Simulation summary

formula & case & functional & remark & classical hole capture barrier at charge -2 from the configuration coordinate diagram [eV] \\
\hline
AlN & aluminum–nitrogen divacancy, net spin moment: 1 μB for charge -1, 0 μB for charge -2 & DD-r²SCAN & the carrier changes its orbital on the way; from an extrapolated curve; such barriers missed their lab check, and real ones can be far lower & 1.06 \\